Calculated properties

formula & symmetry & system & functional & remark & result \\
\hline
monoclinic HfO$_{2}$ & P2$_{1}$/c, #14 & defect pair of substitutional Nb on the Hf site and an O-site vacancy (NbHf–VO), 3-coordinate O site, mean O–Hf bond length 2.08 Å, spin-only moments 0 μB (charge +3) and 1 μB (charge +2) & DD-r2SCAN & the pair isn't bound at some charges; the host also self-traps holes; such values missed their lab check & emission width at 0 K (hole capture at charge +2) 0.54 eV \\
m-ZrO$_{2}$ & - & substitutional Mo on the Zr site (MoZr), N↑ − N↓ equivalent to 2 μB at q = 0 and 3 μB at q = -1 & DD-r2SCAN & the host also self-traps holes; such values missed their lab check & emission width at 0 K (hole capture at charge -1) 0.51 eV \\
β-Si$_{3}$N$_{4}$ & - & substitutional Hg on the Si site (HgSi), N↑ − N↓ equivalent to 1 μB at q = -3 and 0 μB at q = -4 & HSE06 hybrid DFT & it has rearranged away from the named sites; one charge is never the lowest (negative U); an unsure charge correction; such values missed their lab check & emission width at 0 K (hole capture at charge -4) 0.47 eV \\
c-Si & - & interstitial Mg atom ($\mathrm{Mg_{i}}$), N↑ − N↓ equivalent to 1 μB at q = +1 and 0 μB at q = 0 & HSE06 hybrid DFT & depends on the cell's size; such values missed their lab check & emission width at 0 K (hole capture at charge 0) 0.02 eV \\